Task: estimate the PET-OMat-S (machine-learned potential) result for neutral V_Ba in BaAuGa in P213 (relative to the pure elements, supercell of 24 atoms).
Answer: formation energy E_f 2.04 eV

Q: What does MS-PBEl give for Fe_V (8-fold site) in V3Ag2 in I4/mmm (1 out of 15)?
A: The density of states N(E) averaged over approximately EF ± 0.4 eV is 0.890 states/eV per atom.

Q: What does r2SCAN+D3(BJ) give for neutral V_N in Y4CNSe2 in P2/m (supercell of 32 atoms)?
A: The density of states N(E) averaged over approximately EF ± 0.4 eV is 0.290 states/eV per atom.

Task: estimate the PBEsol+DMFT result for the (100) face of Fe2Pt4Pd3 in C2/m (8.2 Å thick layer).
Answer: long-time d-shell moment in the paramagnet (maximum over sites) 3.046 Bohr magnetons and highest instantaneous on-site magnetic moment of the d electrons 3.148 Bohr magnetons

Q: What does SOGGA11-X give for BaH2Sn2O4 in P21/m?
A: The calculated largest energy gap near the Fermi level is 4.408 eV and the calculated electronic gap between occupied and empty levels is 4.408 eV.

Q: What does vdW-DF-cx give for Pb_Tl in Na2YTlBr6 in R3 (1 out of 4)?
A: The total spin moment per cell is 1 Bohr magnetons and the maximum spin magnetic moment on a single atom is 0.779 Bohr magnetons.

Q: What does BEEF-vdW give for Sb_Sn in YRh2Sn in P63/mmc (1 out of 8) (remark: doubtful: it includes the strain energy of another functional's geometry)?
A: The substitution energy is -0.23 eV.

Q: What does MACE-MPA-0 (machine-learned potential) give for the (001) face of Ti6CO2 in Pnnm (13.3 Å thick layer)?
A: The surface energy per unit area is 1.92 J m⁻².